DFT results

hydrogenated amorphous silicon carbide (a-SiC:H, 42 at.% H, Si40C44H60 cell), reaction Si-Si + H2 → Si-H + H-Si of one molecule with one Si-Si bond, mean value for 3 representative bonds by PBE0-D3(BJ) on r²SCAN+rVV10 geometries (remark: barely checked against measurements; the glass is a bond-switching model; probably about 0.2 eV too low, to judge by coupled cluster on molecules; at some sites a higher saddle may lie on the way; at some sites the search may have missed a lower form; at some sites the molecule is no longer intact at the start) => reaction barrier measured from the molecule's most stable state beside the bond 2.51 eV
methylated a-SiO2 (SiOCH model) with 2.8 Si-CH3 and 1.4 OH per nm², reaction BuNH2 → C4H10N* + H* (by N-H scission, opening one of the surface's Si-O bonds; BuNH2 = butylamine), A = 1.45 nm² per cell by HSE06-D3(BJ)//r²SCAN+rVV10 (remark: r2SCAN+rVV10 missed its lab check on barriers; a lower path may exist; one patch of a glass that a learned potential made; the slab may have a lower form) => Ea from the adsorbed state 1.63 eV, saddle-point energy relative to the isolated reactants 0.51 eV
H-passivated Si(100)-2×1 with each dimer atom bonded to one H, reaction Si-H* + Ru(chd)(CO)3 → Si-Ru(CO)3(chd·H)* (Ru(chd)(CO)3 = tricarbonyl(1,3-cyclohexadiene)ruthenium), A = 1.18 nm² per cell by ωB97M-V//r²SCAN+rVV10 (remark: r2SCAN+rVV10 missed its lab check on barriers; the saddle may be that of another motion) => Ea from the adsorbed state 1.47 eV, saddle-point energy relative to the isolated reactants 0.89 eV
clean Rh(111), etch step HBr(g) → Br (on 3 Rh) + H (on 3 Rh) (HBr breaking its H-Br bond), surface area of 0.99 nm² per cell by r²SCAN+rVV10 (remark: not checked against measurements; no saddle was found; r2SCAN+rVV10's magnetism here may be an artefact) => energy barrier from the start of the reaction path 0.00 eV
amorphous Si3N4 with 4.3 NH2 and 4.3 NH per 100 Å² of surface, reaction C5H9O2* + H2O → tBuCOOH + OH* at a full inhibitor layer of pivalic acid (bound by tBuCOOH + NH2* → C5H9O2* + NH3; 3.4 per nm²), A = 1.16 nm² per cell by optB88-vdW//r²SCAN+rVV10 (remark: r2SCAN+rVV10 missed its lab check on layers' densities and losses; a higher saddle may lie on the way; its edge-sharing tetrahedra may be unusually reactive; one patch of a glass that a learned potential made; the slab has a lower form) => Ea from the adsorbed state 1.03 eV, saddle-point energy relative to the isolated reactants 0.62 eV
amorphous HfO2 with 6.7 OH per nm², reaction O-H* + Hf(MeCp)2Me2 → O-Hf(MeCp)Me2* + MeCpH (Hf(MeCp)2Me2 = dimethylbis(methylcyclopentadienyl)hafnium), 1.19 nm² cell by r²SCAN+rVV10 (remark: this method missed its lab check on barriers; a lower path may exist; crowded by its periodic images; one patch of a glass that a learned potential made) => Ea from the adsorbed state 1.36 eV, saddle-point energy relative to the isolated reactants -0.05 eV
amorphous InGaZnO4 at zero adsorbate coverage, etch step CHF3(g) → CHF2 (on 1 O) + F (on 1 Ga) (CHF3 breaking its C-F bond), surface area of 1.16 nm² per cell by rev-vdW-DF2//r²SCAN+rVV10 (remark: not checked against measurements; a lower path may exist; one patch of a glass that a learned potential made) => intrinsic activation energy (relative to the adsorbed reactant) 1.85 eV, ΔETS (relative to the separated reactants) 1.30 eV, backward reaction barrier 2.96 eV
H-covered 4H-SiC(000-1), reaction SiH2(g) + H* → SiH3* (insertion in a surface bond) at a surface C atom, 0.98 nm² cell by ωB97M-V//r²SCAN+rVV10 with a CCSD(T) cluster correction (remark: not checked against measurements) => activation barrier from the adsorbed state 0.60 eV, backward reaction barrier 3.10 eV